DFT results

compound, space group, functional, result
Mg3O2(SeO3), "P-1, no. 2", r2SCAN+rVV10, density 3.36 g/cm3; E_compound − E_competing phases 185 meV atom⁻¹; cohesive energy Ec 4.67 eV/atom
W3CrPt8, "Cmmm, no. 65", r2SCAN, density 19.91 g/cm3; E_compound − E_competing phases 29 meV atom⁻¹; cohesive energy Ec 6.40 eV/atom; N(EF) 0.52 per eV per atom
NaZnBi6, "P2_1/m, no. 11", r2SCAN, density 8.75 g/cm3; E_compound − E_competing phases 40 meV atom⁻¹; cohesive energy Ec 2.10 eV/atom; N(EF) 0.18 per eV per atom
Ti2NiGe2, "Pmc2_1, no. 26", r2SCAN, density 6.81 g/cm3; E_compound − E_competing phases 65 meV atom⁻¹; cohesive energy Ec 5.01 eV/atom; N(EF) 0.22 per eV per atom